First-principles data

MoRh₃Zn₂ (P4/mmm) by PET-OMAD-S (machine-learned potential) → volume per atom 14 Å3/atom
Ge₄S₂SeTe (R3m), neutral germanium-on-sulfur antisite defect (Ge_S) (site 1 of 2), 32 atoms per supercell, pure elements as reference by r2SCAN → formation enthalpy 1.7 eV
SrZn₁₁ (I4₁/amd), zinc-site mercury (Hg_Zn) (site 1 of 3), 1/22 substitution by PBEsol → density of states within about 0.4 eV of the Fermi energy 0.196 states/eV per atom
NbB2 (P-3m1), W substituting for Nb, 1 in 18 by LDA → density of states within about 0.4 eV of the Fermi energy 0.352 states/eV per atom
Ti₃MoCo₂, (101)-oriented film, ~9 Å thick ({310} of the parent cubic lattice), outermost Co replaced by Rh by HSE06 → calculated bandgap energy 0.0 eV
Ag₂InGaGeO₆ (C2) by MACE-MPA-0 (machine-learned potential) → E_f -1.4 eV atom⁻¹
CaF₂ (Fm-3m), calcium-site zirconium (Zr_Ca), 1/8 substitution by r2SCAN+rVV10 → substitution energy E_sub 4.1 eV
SrW₄O₁₂ (Im-3m), neutral hydrogen interstitial (Hᵢ), 34 atoms per supercell by vdW-DF2 (remark: doubtful: the cell's symmetry or starting geometry may have kept it from a lower structure) → density of states within about 0.4 eV of the Fermi energy 0.210 states/eV per atom